Computed values

Calculations on β′-RuNb (pressurized to 3 GPa) with PBE yield a lowest optical phonon at the zone centre (negative if imaginary) of 134.1 cm⁻¹. With MACE-MPA-0 (machine-learned potential), we obtain for ZnVO3 [Cmcm] a volume of 15 Å³/atom. Calculations on nickel (Ni) with LDA yield a density of states within about 0.2 eV of the Fermi level of 1.688 states/eV per atom, a mean Fermi velocity of 2.799 10⁵ m/s, a spin polarisation near the Fermi level of -76.49 %, a shear modulus (Hill average) of 112.9 GPa, a Young's modulus (Hill average) of 295.1 GPa and an elastic constant C11 of 346.5 GPa. Experimentally, it has a shear modulus of 76 GPa (electroformed), a Young's modulus of 200 GPa (annealed) and a C11 of 246.5 GPa (fcc). With SevenNet-0 (machine-learned potential), we obtain for MgAg [P3m1] a lowest optical phonon at the zone centre (negative if imaginary) of 19.31 cm⁻¹.